{"compound": "CaRuO4 (calcium ruthenium oxide)", "space_group": "I41/amd", "system": "Os replacing Ru (Os_Ru), 1/8 substitution", "method": "RS-DDH", "calculated widest gap near the Fermi level [eV]": 1.954, "calculated gap between filled and empty levels [eV]": 1.954, "net spin moment of the cell [μB]": 0.000, "largest spin moment on one atom [μB]": 0.911}
{"compound": "Ca4Se3 (calcium selenide)", "space_group": "R-3m", "system": "(10-11) face, t_film = 10.6 Å", "method": "SG4", "remark": "doubtful: it includes the strain energy of another functional's geometry", "surface energy [J/m2]": 0.9}
{"compound": "TiWN2 (titanium tungsten nitride)", "space_group": "P3m1", "system": "(11-20) face, t_film = 4.6 Å", "method": "r2SCAN+D3(BJ)", "surface energy [J/m2]": 1.7}
{"compound": "MnGaGe (manganese gallium germanide)", "space_group": "I4/mmm", "system": "(001) face, t_film = 11.5 Å", "method": "DFT-HSE06", "remark": "doubtful", "spin polarisation near the Fermi level [%]": -19.56}
{"compound": "Ag3GeS4", "space_group": "Pmn21", "system": "neutral vacancy on the S sublattice (V_S) (site 2 of 3), vs. pure elements, 32 atoms/cell", "method": "DFT-r2SCAN", "formation energy [eV]": 0.9}
{"compound": "intermetallic Mn5Co (10-10) surface", "space_group": "P-62m", "system": "t_film = 14.7 Å", "method": "DFT-PBEsol", "work function [eV]": 4.4}
{"compound": "GaAl2Sb3 (gallium aluminum antimonide)", "space_group": "Cc", "method": "DFT-HSE06", "shortest distance between two atoms [Å]": 2.660}
{"compound": "Ta5Se4 (tantalum selenide)", "space_group": "I4/m", "method": "DFT (LDA)", "density of states within about 0.4 eV of the Fermi level [states/eV per atom]": 0.521}
{"compound": "Ni3In", "space_group": "Pm-3m", "system": "Mn substituting for Ni, 4.17% Mn", "method": "HISS", "largest spin moment on one atom [μB]": 4.198}
{"compound": "MgCdZn2O4", "space_group": "I-4m2", "system": "(100) surface, 8.8 Å film", "method": "DFT-r2SCAN", "surface energy [J/m2]": 0.7}
{"compound": "4H-SiC", "space_group": "P63mc", "system": "Zn replacing Si (Zn_Si) (site 2 of 2), 1/16 substitution", "method": "MS1", "remark": "doubtful: the moment doesn't fit the electron count, so bands are partly filled on this k-mesh", "net spin moment of the cell [μB]": 1.309, "largest spin moment on one atom [μB]": 0.168}
{"compound": "Ca4PtAu", "space_group": "C2/c", "system": "(001) surface, 8.2 Å film", "method": "DFT-r2SCAN", "surface energy [J/m2]": 0.7}
{"compound": "In7PdSb8 (indium palladium antimonide)", "space_group": "P-4m2", "system": "widely separated impurity pair", "method": "r2SCAN+rVV10", "calculated gap between filled and empty levels [eV]": 0.000}
{"compound": "MoInO4 (molybdenum indium oxide)", "space_group": "Cmmm", "system": "(010) face, t_film = 10.2 Å", "method": "GAM", "remark": "doubtful: it includes the strain energy of another functional's geometry", "surface energy [J/m2]": 0.5}
{"compound": "PbS (lead sulfide)", "space_group": "P21/m", "system": "(010) face, t_film = 6.0 Å", "method": "DFT-PBEsol", "ionization potential [eV]": 5.3, "experimental value": "PbS (Fm-3m): ionisation energy = 5 eV (photoemission threshold)"}
{"compound": "VOF3", "system": "neutral vacancy on the O sublattice (v_O) in a sheet, supercell size: 40 atoms", "method": "DFT-r2SCAN", "remark": "doubtful", "ionization potential [eV]": 7.1}
{"compound": "intermetallic YPd2Zn4", "space_group": "P42/mnm", "method": "PET-OMat-S (machine-learned potential)", "elastic constant C44 [GPa]": 18.38, "Poisson's ratio (Hill average)": 0.387, "longitudinal speed of sound in a polycrystal [km/s]": 4.010, "transverse speed of sound in a polycrystal [km/s]": 1.721, "elastic Debye temperature [K]": 224.2}
{"compound": "rock-salt HfC", "space_group": "Fm-3m", "system": "Pd substituting for Hf, 25% Pd", "method": "DFT-r2SCAN", "density of states within about 0.4 eV of the Fermi level [states/eV per atom]": 0.428}
{"compound": "InSnBi", "space_group": "P3m1", "system": "neutral Sn-on-Bi antisite, 27-atom cell", "method": "DFT-HSE06", "density of states within about 0.4 eV of the Fermi level [states/eV per atom]": 0.478}
{"compound": "Ti4Al5", "space_group": "I4/mmm", "method": "OFR2", "calculated band gap [eV]": 0.0}
{"compound": "Hf2NiSi2 (hafnium nickel silicide)", "space_group": "C2/m", "system": "neutral interstitial H (H_i), supercell size: 30 atoms", "method": "DFT-PBEsol", "remark": "doubtful: the average over energy may be far from the value at the Fermi level itself, and can even change the other way", "density of states within about 0.4 eV of the Fermi level [states/eV per atom]": 0.476}
{"compound": "intermetallic MnCo3Ga4", "space_group": "P4/mmm", "system": "Ni replacing Co (Ni_Co) (8-fold site), 1/12 substitution", "method": "PBEsol+DMFT", "largest lasting moment of a d shell in the paramagnet [μB]": 2.369, "largest instantaneous moment of a d shell [μB]": 2.851}
{"compound": "HfTiSnS6 (hafnium titanium tin sulfide)", "space_group": "R3", "system": "freestanding sheet, 2-layer slab", "method": "DFT (LDA)", "remark": "doubtful: the cells may differ in a second way, such as a distortion that only some of them made, so their differences needn't come from the stated change", "ionization potential [eV]": 6.7}
{"compound": "Ba2Sc2O5 (barium scandium oxide)", "space_group": "Pbam", "system": "S replacing O (S_O) (site 2 of 3), 1/20 substitution", "method": "r2SCAN+D3(BJ)-ATM", "substitution energy [eV]": 3.1}